DFT results

At the DFT (r2SCAN) level, Hf2Zr5B4N4 (01-15) (R-3m) shows a WF of 3.24 eV.
At the DFT (r2SCAN) level, Fe5Ni4 (C2/m) shows a largest site-resolved magnetic moment of 2.99 μB, a net magnetization of 1.93 T, a magnitude of the spin polarisation of the Fermi-level density of states of 61 % and an energy gain of the FM state over the most stable alternative spin configuration of 50 meV per magnetic atom.
According to DFT (r2SCAN), the lithium lanthanum antimonide Li3La3Sb4 (I-43d) has a modulus of rigidity of 33 GPa and an elastic modulus of 80 GPa.
According to DFT (r2SCAN), the titanium cobalt silicide TiCoSi (F-43m) has an atomic volume of 14.2 Å3/atom.
At the r²SCAN+rVV10 level, ordered WTe1.5Se0.5 (Pmn21) shows a density ρ of 9.09 g/cm³, a decomposition energy (negative if stable) of 12 meV per atom, a cohesive energy of 4.73 eV/atom and a DOS at E_F of 0.18 per eV per atom.
At the DFT (r2SCAN) level, the (10-11) surface of Mo2Tc2C3 (P63/mmc) shows a surface formation energy of 3.22 J m⁻².
At the DFT (r2SCAN) level, the (110) surface of LiIrAl2 (Fm-3m) shows a surface formation energy of 1.48 J m⁻².
At the r²SCAN+U+rVV10 level, the sodium copper chromium oxide Na2CuCr2O8 (P-1) shows an atomic volume of 12.7 Å3/atom.
At the DFT (r2SCAN) level, the magnesium zirconium nitride Mg2Zr3N5 (P63/mmc) shows a formation energy per atom of -1.67 eV/atom.
According to DFT (r2SCAN), the Sc-Mn-Al compound Sc2Mn3Al9 (Cmcm) has a B_0 of 97 GPa.
According to DFT (r2SCAN), the (001) face of thallium gallium titanium oxide Tl9GaTi3O12 (Pm) has a surface formation energy of 0.21 J m⁻².
According to r²SCAN+rVV10, Cu2CdSiS4 (P21/m) has a formation energy per atom of -0.58 eV/atom.
At the r²SCAN+rVV10 level, Ba2La4O3N3 (P-3m1) shows an atomic volume of 18.9 Å3/atom.
According to DFT (r2SCAN), Sc2TiC2 (P-3m1) has a B_0 of 112 GPa.
According to r²SCAN+U+rVV10, CuMgTeSe3O10 (P1) has a largest site-resolved magnetic moment of 0.69 μB, a net magnetization of 0.00 T and an energy gain of the FM state over the most stable alternative spin configuration of -5 meV per magnetic atom.
At the hybrid DFT (HSE06) level, Mo3Sb6As (I4/mmm) shows a theoretical band gap of 0.00 eV.
At the hybrid DFT (HSE06) level, the neodymium copper oxide NdCuO3 (Pbcm) (remark: 4f levels left out) shows a theoretical smallest valence-to-conduction band separation at the same k-point of 2.74 eV.
According to r²SCAN+rVV10, the cesium copper hafnium sulfide CsCuHfS3 (Cmcm) has a B_0 of 48 GPa.
According to r²SCAN+rVV10, MgGe3Se6 (R3) has a B_0 of 34 GPa.
According to the study of a defect (r²SCAN, against HSE06's band edges), an indium-for-cadmium substitution (InCd) in LiCu3Cd6Ga4S14 (C2) has a defect formation enthalpy at mid-gap E_F under the growth conditions most favourable to the defect of -1.18 eV.
At the RPBE level, the (10-1) face of nickel platinum rhodium oxide Ni2PtRhO8 (P2/m) (slab: large) shows an E_ads of OH (RPBE) of 1.55 eV, an E_ads of OOH (RPBE) of 4.42 eV and a ΔE_OH* − ΔE_OOH* calculated with RPBE of -2.86 eV.
At the r²SCAN+rVV10 level, alpha-InCl (P213) shows a formation energy per atom of -1.01 eV/atom. In experiments on it, the formation enthalpy is -44.5 kcal/mol (298 K).
At the DFT (r2SCAN) level, kesterite Li2CuPS4 shows a density ρ of 2.64 g/cm³, a decomposition energy (negative if stable) of 4 meV per atom and a cohesive energy of 3.62 eV/atom.
According to DFT (r2SCAN), the (10-11) face of Gd-Rh compound GdRh3 (R-3m) has a surface formation energy of 1.90 J m⁻².